First-principles data

crystal & space group & system & functional & remark & result \\
\hline
PtRhAl2 & I-4m2 & - & HSE06 & - & D(E) averaged from about 0.2 eV below to about 0.2 eV above E_F 0.340 states/eV per atom; Fermi velocity averaged over the Fermi surface 6.834 10⁵ m/s \\
AlInB2Sb2P2 & Pmm2 & - & PBEsol & - & theoretical energy band gap 0.00 eV \\
CdZnFe2Ti8 & I4/mmm & under uniaxial strain of +0.75% in the [001] direction & PET-OMat-S (machine-learned potential) & - & lowest ω_opt(Γ) (< 0 if imaginary) 98.27 cm^-1 \\
AgNi7 & Fm-3m & - & HSE06 & doubtful & D(E) averaged from about 0.2 eV below to about 0.2 eV above E_F 0.198 states/eV per atom \\
Al2In4AsSb5 & P3m1 & (0001) biaxial strain, ε = +2% & r2SCAN & without LO-TO splitting & highest Γ-point phonon frequency 313 cm^-1 \\
Zr4SiC2S & P-6m2 & - & PET-OMat-S (machine-learned potential) & - & E_f -1.10 eV atom⁻¹ \\
ScSbSe & P4/nmm & under uniaxial strain of +1.5% in the [001] direction & HISS+SOC & - & theoretical energy band gap 0.00 eV \\
W2Cr3Mo & Amm2 & - & rev-vdW-DF2 & doubtful: it includes the strain energy of another functional's geometry & energy of mixing ΔE_mix (reference states: WCr2 and WMo2, both in space group I4/mmm) 35.94 meV/atom \\